Calculated properties

Q: What does DFT (PBE) give for PtZnSe2 (C2/m, No. 12)?
A: The calculated smallest valence-to-conduction band gap at the same k-point is 0.971 eV.

Q: What does DFT (PBEsol) give for AsNbO4 (Pna21, No. 33) (+2.4% uniaxial strain along [001], other dimensions held)?
A: The calculated smallest valence-to-conduction band gap at the same k-point is 2.793 eV.

Q: What does HSE06@PBE give for willemite-II Si3N4 (-0.75% uniaxial strain along [111])?
A: The calculated smallest valence-to-conduction band gap at the same k-point is 5.672 eV.
Measurements on unstrained Si3N4 (c (cubic), Fd-3m) find a band gap of 4.8 eV.

Q: What does DFT (PBE) give for Ga3PAs2 (Imm2, No. 44) (-2.25% uniaxial strain along [001])?
A: The calculated smallest valence-to-conduction band gap at the same k-point is 0.587 eV.